Computed values

Compound & Space group & Method & Result \\
\hline
Ca2AgZn & Amm2 & DFT-r2SCAN & imaginary part of the interband dielectric function at 0.5 eV 81; imaginary part of the interband dielectric function at 0.75 eV 42; imaginary part of the interband dielectric function at 1 eV 22; imaginary part of the interband dielectric function at 1.25 eV 19; imaginary part of the interband dielectric function at 1.5 eV 13; imaginary part of the interband dielectric function at 2 eV 8.1 \\
RuGa & C2/m & DFT-r2SCAN & bare Drude plasma energy 4.28 eV; minimum unscreened ħω_p over polarizations 3.18 eV; ħω of the lowest plasmon 19.82 eV; localized surface plasmon resonance quality factor −ε1/ε2 at 633 nm 0.02; solar absorptance αs (opaque) 39 %; luminous transmittance of a 10 nm thick film 17 % \\